Relaxed structures from a DFT study of Cu(cod) adsorbed on Al/Cu-terminated θ-CuAl2(101)

They can include metastable forms and reference structures, such as a clean host or a free molecule. Learned potentials proposed many of the starting structures, and made any amorphous part.

A slab (Al48C8Cu25H12), relaxed in rev-vdW-DF2 with the first 30 atoms held:
93
Lattice="12.0884 0 0 -3.0221 11.6434 0 0 0 25" pbc="T T F"
Al 3.979 2.763 6
Al 10.023 2.763 6
Al 0.957 6.644 6
Al 7.001 6.644 6
Al -2.065 10.525 6
Al 3.979 10.525 6
Cu 0 1.254 6.348
Cu 6.044 1.254 6.348
Cu 3.022 5.135 6.348
Cu 9.066 5.135 6.348
Cu 0 9.016 6.348
Cu 6.044 9.016 6.348
Al 0.957 3.626 6.696
Al 7.001 3.626 6.696
Al 3.979 7.507 6.696
Al 10.023 7.507 6.696
Al 0.957 11.388 6.696
Al 7.001 11.388 6.696
Al 2.065 1.235 7.896
Al 8.11 1.235 7.896
Al -0.957 5.116 7.896
Al 5.088 5.116 7.896
Al 2.065 8.997 7.896
Al 8.11 8.997 7.896
Cu 3.022 3.607 8.244
Cu 9.066 3.607 8.244
Cu 0 7.488 8.244
Cu 6.044 7.488 8.244
Cu 3.022 11.369 8.244
Cu 9.066 11.369 8.244
Al 5.079 2.081 8.598
Al 11.11 2.078 8.595
Al 2.044 5.955 8.595
Al 8.099 5.967 8.592
Al -0.976 9.842 8.59
Al 5.073 9.847 8.591
Al 0.956 3.56 9.739
Al 3.976 7.449 9.741
Al 7.018 3.572 9.772
Al 10.044 7.448 9.769
Al 0.969 11.319 9.758
Al 7.012 11.324 9.763
Cu 3.018 2.023 10.119
Cu 9.051 2.036 10.148
Cu 6.033 5.93 10.142
Cu 3.008 9.815 10.14
Cu -0.005 5.922 10.157
Cu 9.053 9.803 10.152
Al 4.014 4.387 10.43
Al 0.973 0.486 10.503
Al 6.988 0.504 10.521
Al 10.031 4.369 10.496
Al 0.957 8.269 10.507
Al 7.009 8.268 10.499
Al 11.094 1.994 11.649
Al 8.075 5.877 11.616
Al 5.009 2.015 11.721
Al 2.027 5.912 11.659
Al -1.008 9.75 11.663
Al 5.035 9.757 11.659
Cu 3.042 0.412 12.029
Cu 9.087 0.417 12.036
Cu 0 4.303 12.024
Cu 3.031 8.212 12.021
Cu 9.081 8.181 12.042
Cu 6.059 4.313 12.051
Al 1.684 2.534 12.274
Al 7.714 2.508 12.335
Al 4.781 6.541 12.307
Al -1.368 6.387 12.359
Al 1.663 10.28 12.35
Al 7.706 10.273 12.351
Cu 3.662 4.341 12.917
H 6.566 4.567 14.463
H 6.727 6.933 14.65
H 1.802 4.325 14.664
H 2.3 6.826 14.707
H 3.553 2.851 14.876
C 2.735 4.759 15.04
C 3.79 3.888 15.15
C 5.923 6.427 15.205
H 4.906 8.239 15.265
C 6.191 4.973 15.426
C 2.551 6.157 15.553
C 4.887 7.191 15.584
C 5.087 4.03 15.927
H 5.543 3.027 15.961
H 7.054 4.878 16.113
H 1.631 6.131 16.168
C 3.68 6.786 16.385
H 3.268 7.69 16.859
H 4.836 4.272 16.973
H 3.954 6.111 17.207

A slab (Al48C8Cu25H12), relaxed in rev-vdW-DF2 with the first 30 atoms held:
93
Lattice="12.0884 0 0 -3.0221 11.6434 0 0 0 25" pbc="T T F"
Al 3.979 2.763 6
Al 10.023 2.763 6
Al 0.957 6.644 6
Al 7.001 6.644 6
Al -2.065 10.525 6
Al 3.979 10.525 6
Cu 0 1.254 6.348
Cu 6.044 1.254 6.348
Cu 3.022 5.135 6.348
Cu 9.066 5.135 6.348
Cu 0 9.016 6.348
Cu 6.044 9.016 6.348
Al 0.957 3.626 6.696
Al 7.001 3.626 6.696
Al 3.979 7.507 6.696
Al 10.023 7.507 6.696
Al 0.957 11.388 6.696
Al 7.001 11.388 6.696
Al 2.065 1.235 7.896
Al 8.11 1.235 7.896
Al -0.957 5.116 7.896
Al 5.088 5.116 7.896
Al 2.065 8.997 7.896
Al 8.11 8.997 7.896
Cu 3.022 3.607 8.244
Cu 9.066 3.607 8.244
Cu 0 7.488 8.244
Cu 6.044 7.488 8.244
Cu 3.022 11.369 8.244
Cu 9.066 11.369 8.244
Al 5.066 2.086 8.592
Al 11.117 2.078 8.59
Al 2.06 5.962 8.602
Al 8.096 5.967 8.603
Al -0.968 9.847 8.59
Al 5.074 9.844 8.591
Al 0.967 3.564 9.762
Al 7.007 3.565 9.76
Al 3.997 7.447 9.758
Al 10.045 7.452 9.763
Al 0.967 11.331 9.764
Al 7.011 11.321 9.763
Cu 9.046 2.036 10.142
Cu -0.009 5.91 10.116
Cu 3.006 9.8 10.143
Cu 9.052 9.799 10.144
Cu 3.007 2.05 10.155
Cu 6.028 5.918 10.15
Al 0.979 0.477 10.49
Al 7.007 0.486 10.505
Al 3.939 4.405 10.523
Al 10.032 4.369 10.495
Al 0.976 8.224 10.514
Al 7.011 8.25 10.501
Al 5.043 2.002 11.638
Al 11.087 1.96 11.612
Al -0.993 9.751 11.628
Al 5.044 9.753 11.646
Al 8.063 5.876 11.665
Al 1.951 5.877 11.784
Cu 3.048 0.418 12.041
Cu 9.082 0.42 12.037
Cu -0.005 4.252 12.023
Cu 6.055 4.306 12.038
Cu 3.049 8.189 12.034
Cu 9.081 8.189 12.037
Al 1.646 2.476 12.34
Al 7.701 2.512 12.338
Al -1.337 6.423 12.302
Al 4.688 6.402 12.336
Al 1.67 10.271 12.339
Al 7.702 10.27 12.348
Cu 0.388 5.641 13.929
H 2.447 7.093 14.646
H 0.374 8.176 14.663
H 10.385 4.186 14.876
C 1.693 6.683 15.329
H 0.391 3.221 15.386
H 9.707 6.385 15.399
C 0.48 7.33 15.352
C -1.042 4.749 15.543
H 2.94 5.011 15.714
C 0.15 4.176 15.863
C 10.466 6.019 16.109
C 2.206 5.622 16.268
C -0.613 7.166 16.385
H -1.185 8.106 16.429
C 1.135 4.691 16.879
H 9.922 5.791 17.044
H 2.78 6.107 17.081
H 1.652 3.833 17.335
H -0.158 7.036 17.377
H 0.607 5.201 17.695

A slab (Al48C8Cu25H12), relaxed in rev-vdW-DF2 with the first 30 atoms held:
93
Lattice="12.0884 0 0 -3.0221 11.6434 0 0 0 25" pbc="T T F"
Al 3.979 2.763 6
Al 10.023 2.763 6
Al 0.957 6.644 6
Al 7.001 6.644 6
Al -2.065 10.525 6
Al 3.979 10.525 6
Cu 0 1.254 6.348
Cu 6.044 1.254 6.348
Cu 3.022 5.135 6.348
Cu 9.066 5.135 6.348
Cu 0 9.016 6.348
Cu 6.044 9.016 6.348
Al 0.957 3.626 6.696
Al 7.001 3.626 6.696
Al 3.979 7.507 6.696
Al 10.023 7.507 6.696
Al 0.957 11.388 6.696
Al 7.001 11.388 6.696
Al 2.065 1.235 7.896
Al 8.11 1.235 7.896
Al -0.957 5.116 7.896
Al 5.088 5.116 7.896
Al 2.065 8.997 7.896
Al 8.11 8.997 7.896
Cu 3.022 3.607 8.244
Cu 9.066 3.607 8.244
Cu 0 7.488 8.244
Cu 6.044 7.488 8.244
Cu 3.022 11.369 8.244
Cu 9.066 11.369 8.244
Al 5.076 2.082 8.597
Al 11.107 2.078 8.594
Al 2.051 5.967 8.594
Al 8.095 5.965 8.595
Al -0.974 9.844 8.588
Al 5.073 9.843 8.591
Al 0.948 3.568 9.727
Al 7.014 3.576 9.776
Al 3.992 7.434 9.775
Al 10.044 7.446 9.764
Al 0.977 11.318 9.754
Al 7.011 11.326 9.764
Cu 3.002 2.035 10.133
Cu 9.045 2.044 10.149
Cu 6.04 5.929 10.147
Cu 3.013 9.797 10.147
Cu 0 5.923 10.156
Cu 9.054 9.803 10.153
Al 4.024 4.412 10.385
Al 0.971 0.479 10.498
Al 7.014 0.486 10.515
Al 10.002 4.395 10.493
Al 0.972 8.249 10.509
Al 7.011 8.26 10.504
Al 5.044 2.002 11.635
Al 11.072 2.005 11.63
Al 1.997 5.882 11.728
Al 8.043 5.879 11.675
Al -1.004 9.736 11.657
Al 5.045 9.759 11.655
Cu 3.05 0.401 12.007
Cu 9.092 0.426 12.041
Cu -0.023 4.306 12.007
Cu 3.047 8.182 12.04
Cu 9.079 8.183 12.041
Cu 6.052 4.307 12.068
Al 1.597 2.48 12.314
Al 7.718 2.519 12.346
Al 4.721 6.422 12.347
Al 1.659 10.255 12.343
Al 7.704 10.275 12.348
Al -1.374 6.394 12.352
Cu 3.537 4.064 12.776
H 4.095 1.233 14.631
H 5.146 3.513 14.61
H 0.585 4.535 14.676
H -0.229 2.287 14.771
H 3.827 5.353 14.991
C 4.18 3.309 15.091
H 1.179 0.512 15.224
C 0.697 2.529 15.308
C 3.401 4.398 15.323
C 4.035 1.883 15.527
C 1.504 1.492 15.591
C 0.829 3.987 15.609
H 4.946 1.638 16.106
C 2.152 4.536 16.166
H 0.02 4.27 16.31
H 1.997 5.613 16.335
C 2.802 1.49 16.355
H 2.974 0.467 16.724
H 2.739 2.124 17.249
H 2.339 4.105 17.162

A slab (Al48C8Cu25H12), relaxed in rev-vdW-DF2 with the first 30 atoms held:
93
Lattice="12.0884 0 0 -3.0221 11.6434 0 0 0 25" pbc="T T F"
Al 3.979 2.763 6
Al 10.023 2.763 6
Al 0.957 6.644 6
Al 7.001 6.644 6
Al -2.065 10.525 6
Al 3.979 10.525 6
Cu 0 1.254 6.348
Cu 6.044 1.254 6.348
Cu 3.022 5.135 6.348
Cu 9.066 5.135 6.348
Cu 0 9.016 6.348
Cu 6.044 9.016 6.348
Al 0.957 3.626 6.696
Al 7.001 3.626 6.696
Al 3.979 7.507 6.696
Al 10.023 7.507 6.696
Al 0.957 11.388 6.696
Al 7.001 11.388 6.696
Al 2.065 1.235 7.896
Al 8.11 1.235 7.896
Al -0.957 5.116 7.896
Al 5.088 5.116 7.896
Al 2.065 8.997 7.896
Al 8.11 8.997 7.896
Cu 3.022 3.607 8.244
Cu 9.066 3.607 8.244
Cu 0 7.488 8.244
Cu 6.044 7.488 8.244
Cu 3.022 11.369 8.244
Cu 9.066 11.369 8.244
Al 5.075 2.087 8.603
Al 11.126 2.081 8.601
Al 2.053 5.962 8.592
Al 8.097 5.964 8.591
Al -0.977 9.849 8.592
Al 5.072 9.839 8.589
Al 0.974 3.566 9.758
Al 7.026 3.569 9.767
Al 3.99 7.44 9.764
Al 10.033 7.451 9.759
Al 0.963 11.328 9.76
Al 7.009 11.326 9.758
Cu 9.058 2.028 10.116
Cu -0.016 5.917 10.141
Cu 6.031 5.916 10.146
Cu 3 9.798 10.142
Cu 3.005 2.037 10.151
Cu 9.052 9.813 10.153
Al 0.915 0.525 10.524
Al 7.01 0.488 10.496
Al 10.041 4.342 10.516
Al 3.992 4.367 10.502
Al 0.963 8.248 10.505
Al 7.024 8.239 10.492
Al 2.022 5.869 11.647
Al 8.076 5.871 11.63
Al 5.042 9.722 11.61
Al -1.001 9.765 11.638
Al 5.041 1.995 11.667
Al 11.012 1.997 11.787
Cu 3.031 0.425 12.038
Cu 9.058 0.368 12.021
Cu 0.022 4.307 12.035
Cu 6.063 4.307 12.04
Cu 3.037 8.181 12.037
Cu 9.091 8.183 12.04
Al 1.662 2.521 12.337
Al 7.731 2.537 12.313
Al -1.343 6.404 12.329
Al 4.681 6.388 12.349
Al 7.699 10.248 12.335
Al 1.659 10.277 12.338
Cu 9.468 1.743 13.938
H 9.874 4.25 14.437
H -0.382 2.831 14.827
H 5.923 10.971 15.071
H 7.147 0.826 15.241
C 9.745 3.485 15.215
H 7.699 4.014 15.386
C 10.821 2.667 15.453
C 9.109 0.225 15.676
H 8.152 11.4 15.737
C 8.058 1.083 15.791
C 8.489 3.606 16.036
C 10.447 0.299 16.365
C 10.988 1.726 16.623
C 7.98 2.292 16.687
H -0.026 1.644 16.848
H 8.648 4.358 16.832
H 6.927 2.448 16.97
H 7.384 11.39 17.322
H 10.518 2.156 17.518
H 8.523 2.099 17.622

A slab (Al48C8Cu25H12), relaxed in rev-vdW-DF2 with the first 30 atoms held:
93
Lattice="12.0884 0 0 -3.0221 11.6434 0 0 0 25" pbc="T T F"
Al 3.979 2.763 6
Al 10.023 2.763 6
Al 0.957 6.644 6
Al 7.001 6.644 6
Al -2.065 10.525 6
Al 3.979 10.525 6
Cu 0 1.254 6.348
Cu 6.044 1.254 6.348
Cu 3.022 5.135 6.348
Cu 9.066 5.135 6.348
Cu 0 9.016 6.348
Cu 6.044 9.016 6.348
Al 0.957 3.626 6.696
Al 7.001 3.626 6.696
Al 3.979 7.507 6.696
Al 10.023 7.507 6.696
Al 0.957 11.388 6.696
Al 7.001 11.388 6.696
Al 2.065 1.235 7.896
Al 8.11 1.235 7.896
Al -0.957 5.116 7.896
Al 5.088 5.116 7.896
Al 2.065 8.997 7.896
Al 8.11 8.997 7.896
Cu 3.022 3.607 8.244
Cu 9.066 3.607 8.244
Cu 0 7.488 8.244
Cu 6.044 7.488 8.244
Cu 3.022 11.369 8.244
Cu 9.066 11.369 8.244
Al 5.074 2.083 8.595
Al 11.115 2.084 8.592
Al 2.05 5.962 8.59
Al 8.089 5.96 8.587
Al -0.964 9.845 8.601
Al 5.061 9.839 8.595
Al 10.044 7.435 9.741
Al 6.987 11.331 9.724
Al 0.969 3.556 9.761
Al 7.02 3.566 9.764
Al 3.986 7.446 9.764
Al 0.971 11.337 9.786
Cu 3.02 2.043 10.142
Cu -0.009 5.918 10.146
Cu 9.049 9.796 10.128
Cu 9.059 2.04 10.156
Cu 6.029 5.924 10.153
Cu 3 9.805 10.151
Al 1.012 0.518 10.394
Al 6.981 0.511 10.495
Al 3.987 4.379 10.502
Al 10.034 4.368 10.504
Al 0.952 8.259 10.525
Al 7.004 8.252 10.502
Al 5.021 1.998 11.677
Al 11.081 1.988 11.679
Al 2.019 5.878 11.65
Al 8.061 5.852 11.65
Al -1.013 9.77 11.686
Al 5.024 9.771 11.653
Cu 9.037 0.43 12.019
Cu 0.022 4.295 12.032
Cu 6.054 4.303 12.039
Cu 3.041 8.187 12.042
Cu 9.091 8.158 11.98
Cu 3.034 0.429 12.084
Al 1.727 2.567 12.32
Al -1.365 6.37 12.332
Al 4.679 6.396 12.347
Al 7.656 10.28 12.302
Al 7.687 2.514 12.355
Al 1.677 10.283 12.356
Cu 0.551 0.187 12.804
H -2.229 8.817 14.515
H 9.919 0.963 14.744
H 0.191 1.826 14.679
H 7.55 8.233 14.653
H 1.932 0.343 14.927
C -0.076 0.853 15.112
C 7.897 9.103 15.227
H 5.931 9.772 15.269
C -2.067 11.619 15.262
C 9.373 9.084 15.474
C 10.599 0.815 15.607
C 6.954 9.982 15.603
C -2.01 10.324 16.044
H 9.601 8.228 16.138
H -0.946 10.056 16.142
H 10.464 1.724 16.223
C 7.115 11.238 16.418
H 6.135 11.489 16.852
H -2.362 10.512 17.07
H 7.79 11.08 17.27

A slab (Al48C8Cu25H12), relaxed in rev-vdW-DF2 with the first 30 atoms held:
93
Lattice="12.0884 0 0 -3.0221 11.6434 0 0 0 25" pbc="T T F"
Al 3.979 2.763 6
Al 10.023 2.763 6
Al 0.957 6.644 6
Al 7.001 6.644 6
Al -2.065 10.525 6
Al 3.979 10.525 6
Cu 0 1.254 6.348
Cu 6.044 1.254 6.348
Cu 3.022 5.135 6.348
Cu 9.066 5.135 6.348
Cu 0 9.016 6.348
Cu 6.044 9.016 6.348
Al 0.957 3.626 6.696
Al 7.001 3.626 6.696
Al 3.979 7.507 6.696
Al 10.023 7.507 6.696
Al 0.957 11.388 6.696
Al 7.001 11.388 6.696
Al 2.065 1.235 7.896
Al 8.11 1.235 7.896
Al -0.957 5.116 7.896
Al 5.088 5.116 7.896
Al 2.065 8.997 7.896
Al 8.11 8.997 7.896
Cu 3.022 3.607 8.244
Cu 9.066 3.607 8.244
Cu 0 7.488 8.244
Cu 6.044 7.488 8.244
Cu 3.022 11.369 8.244
Cu 9.066 11.369 8.244
Al 5.066 2.078 8.595
Al 11.123 2.082 8.598
Al 2.055 5.967 8.592
Al 8.088 5.955 8.595
Al -0.971 9.847 8.591
Al 5.068 9.842 8.59
Al 7.001 3.56 9.74
Al 10.019 7.45 9.739
Al 0.975 3.572 9.772
Al 4 7.449 9.769
Al 0.968 11.325 9.763
Al 7.013 11.32 9.758
Cu 3.007 2.036 10.149
Cu 9.063 2.023 10.118
Cu -0.01 5.93 10.142
Cu 9.052 9.816 10.139
Cu 6.039 5.923 10.157
Cu 3.009 9.803 10.152
Al 10.059 4.387 10.429
Al 0.943 0.505 10.522
Al 7.017 0.487 10.504
Al 3.987 4.369 10.496
Al 0.965 8.268 10.498
Al 7 8.27 10.506
Al 5.05 1.994 11.65
Al 2.032 5.878 11.614
Al 11.054 2.017 11.721
Al 8.072 5.912 11.658
Al -1.01 9.757 11.659
Al 5.035 9.751 11.663
Cu 3.043 0.418 12.036
Cu 9.087 0.413 12.029
Cu 6.044 4.304 12.024
Cu 3.037 8.181 12.043
Cu 9.073 8.213 12.019
Cu 0.016 4.315 12.051
Al 1.669 2.509 12.336
Al 7.731 2.537 12.274
Al -1.263 6.545 12.303
Al 4.677 6.388 12.359
Al 1.662 10.274 12.351
Al 7.707 10.28 12.35
Cu 9.709 4.345 12.917
H 0.532 4.631 14.45
H 0.651 7.003 14.627
H 7.857 4.304 14.671
H 8.319 6.816 14.689
H 9.636 2.863 14.883
C 8.785 4.758 15.039
C 9.856 3.906 15.149
C -0.143 6.484 15.185
H -1.191 8.278 15.242
C 0.152 5.036 15.411
C 8.578 6.157 15.541
C -1.192 7.231 15.565
C -0.935 4.075 15.92
H -0.462 3.081 15.958
H 1.018 4.959 16.097
H 7.658 6.123 16.155
C 9.698 6.809 16.369
H 9.271 7.708 16.84
H 10.902 4.318 16.965
H 9.985 6.142 17.194
